DFT results

crystal & symmetry & system & experimental value & theory & theoretical band gap [eV] \\
\hline
ordered Si0.5Sn0.5 & Pm-3m & - & - & HSE06 & 0.00 \\
SnC & P3m1 & - & - & WC & 0.00 \\
Au3CoIn2 & P3m1 & - & - & PBEsol+DMFT & 0.00 \\
Cr5W4 & P-3m1 & on the lattice of V5W4 & - & OFR2 & 0.00 \\
Mo3Cr2 & P4/mmm & ε_[001] = +2.4%, uniaxial & - & HSE06 & 0.00 \\
CdHgZn2Te4 & Cm & (001)-plane biaxial strain: -0.5% & - & optB86b-vdW & 0.28 \\
GeSb2Se2Te2 & R-3m & - & - & HSE06 & 0.00 \\
27H-SiC & - & +1% biaxial strain in (0001), no Poisson relaxation & unstrained SiC (hexagonal, c = 1.5117 nm, P63mc): band gap = 2.86 eV (300 K) & r2SCAN & 2.31 \\